Computed values

crystal  symmetry  system  functional  remark  result
ordered Hf₀.₅Zr₀.₅O₂  Pc  Rh atom occupying a Hf lattice site (RhHf), spin state with total moment 1 μB for defect charge -2 and 0 μB for defect charge -3, metastable form of the defect at charge -3  DD-r²SCAN  a lower electronic state was found; such values missed their lab check  E_abs for electron photoemission to the conduction band from q = -3 (vertical) 2.58 eV
β-Ga2O3  C2/m  Zr on Ga's site next to a vacancy of Ga, on the Ga site with 4 O neighbours at a mean 1.84 Å and the Ga site with 4 O neighbours at a mean 1.84 Å, net spin 1 μB at charge +1 and 2 μB at charge 0, in a metastable form at charge +1  DFT-HSE06  it has rearranged away from the named sites; one charge is never the lowest (negative U); may be a broken-symmetry spin state; the host also self-traps holes; its two charges lie on unlike sites; such energies were too low in their lab check  optical ionization energy (vertical) for hole detrapping from charge +1 1.82 eV
monoclinic hafnium(IV) oxide  P2₁/c  Si-Si pair (SiHf–SiHf), μ_tot(q = -1) = 1 μB, μ_tot(q = -2) = 0 μB  HISS  one charge is never the lowest (negative U); such values missed their lab check  E_abs for electron photoemission to the conduction band from q = -2 (vertical) 2.47 eV
β-Si3N4  P63/m  vacancy of N next to interstitial H, on the N site with 3 Si neighbours at a mean 1.74 Å, net spin 0 μB at charge -2 and 1 μB at charge -3  DFT-r2SCAN  such energies were too low in their lab check  E_abs for electron photoemission to the conduction band from q = -3 (vertical) 1.14 eV; vertical transition energy for radiative hole capture, initial charge state -3 3.84 eV